## Ba-La-Co-Ru compound Ba3La6CoRu2 (space group P-31m)
MACE-MPA-0 (machine-learned potential) results
GH: 9.40 GPa
E_VRH: 24.77 GPa
elastic modulus C11: 44.73 GPa
elastic modulus C12: 22.18 GPa
elastic modulus C13: 13.14 GPa
elastic modulus C33: 27.31 GPa

## BaCd3O4 (barium cadmium oxide) (space group Cmmm), constrained to the BaSr3O4 lattice
vdW-DF2 results
density of states N(E) averaged over approximately EF ± 0.2 eV: 0.352 states/eV per atom

## ordered Ga0.25Al0.75P0.75As0.25 (space group P3m1)
PBEsol+D3(BJ) results
atomic volume: 20.6 Å³/atom

## TiTaPt2AlCu3 (space group Pmm2)
EAM (force field) results
remark: doubtful: it relaxed to a cell whose proportions differ from the given one's by over 8%
bulk modulus B0: 152 GPa

## Nb3VPt4Si4 (niobium vanadium platinum silicide) (space group Pm)
MS0 results
density of states N(E) averaged over approximately EF ± 0.4 eV: 0.504 states/eV per atom
spin polarization P close to the Fermi level: 5.81 %
largest local magnetic moment (spin contribution): 1.815 μ_B

## YVO3 (yttrium vanadium oxide) (space group Pm-3m)
SevenNet-l3i5 (machine-learned potential) results
remark: without LO-TO splitting
highest Γ-point phonon frequency: 638 cm⁻¹

## K2PdHg2Cl8 (potassium palladium mercury chloride) (space group C2/m), ε_biax = +3% in the (100) plane
DFT-r2SCAN results
remark: doubtful
effective mass of electrons: 1.72 m₀

## Mn2IrCo2PdGa2 (space group P-4m2), +1.2% biaxial strain in the (001) plane
PBEsol+DMFT results
largest paramagnetic-state d-shell local moment at long times: 3.684 μ_B
largest equal-time local magnetic moment of any d shell: 3.823 μ_B

## vacancy-ordered double perovskite Rb2SeBr6 (space group Fm-3m)
DFT (LDA) results
remark: doubtful: it includes the strain energy of another functional's geometry
ΔEf: -1.22 eV per atom

## Ta-Ir-Al compound Ta2IrAl5 (space group C2/m), uniaxial [010] strain of +3.6%
DFT-PBEsol results
density of states N(E) averaged over approximately EF ± 0.2 eV: 0.555 states/eV per atom
strain-induced change in total energy: 12.33 meV per atom
uniaxial stress (+ tensile, − compressive): 6.701 GPa

## C12H12Cl4N2Pd (space group P-1)
rev-vdW-DF2 results
remark: doubtful: it includes the strain energy of another functional's geometry
ΔEf: -0.19 eV per atom

## BaCaCdSb2 (space group Cmc21), +3% uniaxial strain along [100], other dimensions held
M11 results
calculated smallest direct gap: 5.273 eV

## Nb3Mo3SnGe (niobium molybdenum tin germanide) (space group R3)
r2SCAN+rVV10 results
ΔEf: -0.25 eV per atom

## BaAl4Se7 (space group C2/c)
DFT-r2SCAN results
mean first-shell distance at the Se site: 2.392 Å

## CaWS4 (space group P2/c)
WC results
mh* (harmonic average over directions): 0.596 m₀

## Hf5Te4 (hafnium telluride) (space group I4/m), ε_biax = +1% in the (001) plane
DFT (LDA) results
density of states N(E) averaged over approximately EF ± 0.2 eV: 0.544 states/eV per atom